Calculated properties

formula & symmetry & case & functional & remark & result \\
\hline
Bi$_3$AsSe$_2$ & C2/c & neutral Vac$_{Bi}$ center (site 2 of 2), 36-atom cell, from the pure elements & r²SCAN+SOC & doubtful: it includes the strain energy of another functional's geometry & formation energy 0.21 eV \\
BaTiO$_3$ (barium titanium oxide) & C2/c & (0 0 1)-oriented surface, 5.9 Å film & PBEsol+U & doubtful: it includes the strain energy of another functional's geometry & surface energy 0.50 J/m² \\
InSnSb (11-20) surface & P3m1 & 4.3 Å film & HSE06 & doubtful & electron affinity 4.04 eV \\
Mo$_4$CP & I422 & - & optB88-vdW & - & density of states within about 0.4 eV of the Fermi level 0.696 states/eV per atom \\
BaHf3N4 & P63/mmc & Bi substituting for Hf (site 2 of 2), 1 in 18 & optPBE-vdW & doubtful: it includes the strain energy of another functional's geometry & substitution energy 6.18 eV \\
Nb$_4$Au (0 0 1) surface & C2/m & 5.4 Å film & HSE06 & - & calculated band gap 0.00 eV \\
FeNi$_5$ & Cmmm & - & PBEsol+DMFT & - & largest lasting moment of a d shell in the paramagnet 2.490 μB; largest instantaneous moment of a d shell 2.727 μB \\
YNiCuZn & R3m & neutral Y-on-Cu antisite, 32-atom cell, from the pure elements & r2SCAN & - & formation energy 1.30 eV \\